Calculated properties

In the lab, Cu2MgSiS4 (Pmn21) shows a band gap of 3.2 eV (orthorhombic). At the vdW-DF2 level, wurtzite-stannite Cu<sub>2</sub>MgSiS<sub>4</sub> shows a computed bandgap of 1.27 eV.
In experiments on ZrNiSn (F-43m), the band gap is 0.66 eV (half-Heusler, single crystal, ARPES). According to B3LYP, half-Heusler zirconium nickel tin (with r2SCAN cell and atomic positions) has a computed bandgap of 1.07 eV.